Compound, Symmetry, Case, Functional, Remark, Substitution energy [eV]
Zr₅Te₄, I4/m, "Hf_{Zr} (7-fold site), 1 of 15 replaced", HSE06, doubtful: it includes the strain energy of another functional's geometry, 0.45
GaLa, C2/c, "Sn_{Ga}, 1 of 14 replaced", r²SCAN, -, -0.47
Pb₂HgSr₄, R3̄m, "Lu_{Sr} (7-fold site), 1 of 16 replaced", PBEsol, -, 0.89
Al₂Sr₃Si₂, C2/m, "Sn_{Al}, 1 of 10 replaced", HSE06, -, -0.11
Ag₂AuGeSe₄, I4̄, "Li_{Ag} (site 2 of 2), 1 of 8 replaced", r²SCAN, -, -1.89
AsSe₂, C2/m, "Sb_{Se} (site 3 of 4), 1 of 24 replaced", r2SCAN+D3(BJ), -, 0.60
Y2InAlN4, Pm, "Pb substituting for Al, 1 in 4", r2SCAN+rVV10, -, 3.45
Al₂C, P6₃/mmc, "Pb_{Al}, 1 of 36 replaced", PET-OMat-S (machine-learned potential), -, 2.82
Al2PBi, I-42d, "C substituting for P, 1 in 8", PET-MAD-S 1.6 (machine-learned potential), -, 1.76
V₂NbTaN₄, P6̄m2, "C_{N} (next to 3 Ta and 3 V), 1 of 16 replaced", HSE06, -, 1.44
CuMgSb, Cmc2₁, "Bi_{Sb}, 1 of 8 replaced", PBEsol, -, 0.54
SnGe₂Si₃N₈, R3̄m, "O_{N} (next to 1 Ge and 3 Si), 1 of 16 replaced", MACE-MPA-0 (machine-learned potential), -, -2.29
Ga₄InP₂Sb₃, Cm, "Sn_{Sb} (next to 2 Ga and 2 In), 1 of 9 replaced", HSE06, -, 0.76
Rh₅Sc₂B₂Si, P4/mbm, "Bi_{Si}, 1 of 4 replaced", HSE06, -, 2.32
ZnHgCd₂Se₄, Amm2, "Al_{Cd}, 1 of 8 replaced", SevenNet-0+D3(BJ) (machine-learned potential), -, -0.78
double perovskite strontium aluminum tantalate, Fm3̄m, "Rb_{Sr}, 1 of 8 replaced", PBEsol, -, 4.86
ZrGe2Si3N8, Imm2, "C substituting for N (next to 1 Ge and 3 Si), 1 in 16", SCAN+rVV10, doubtful: it includes the strain energy of another functional's geometry, 3.48
PdTeI, P4₂/mmc, "S_{Te}, 1 of 8 replaced", r²SCAN, -, 0.29
CdCu₂SiSSe₃, Cm, "Cl_{S}, 1 of 4 replaced", LDA, doubtful: it includes the strain energy of another functional's geometry, 1.48
Sn₃In, I4/mmm, "Ag_{In}, 1 of 9 replaced", PBEsol, -, 0.31
Al₃PtRu₄Ti₂, Cm, "Zn_{Al} (next to 3 Al, 8 Ru and 3 Ti), 1 of 9 replaced", SevenNet-l3i5 (machine-learned potential), -, 1.38
V₂Mo₂S₅Se₃, Pm, "Sb_{V} (next to 1 S and 5 Se), 1 of 4 replaced", r2SCAN+D3(BJ), -, 4.74
ZnNiPtTi, I4̄m2, "Ta_{Ti}, 1 of 8 replaced", PBEsol, -, 1.05
ordered ZrS₁.₅Te₀.₅, C2/m, "Sb_{S} (site 2 of 3), 1 of 18 replaced", PET-OMat-S+D3(BJ) (machine-learned potential), -, 2.70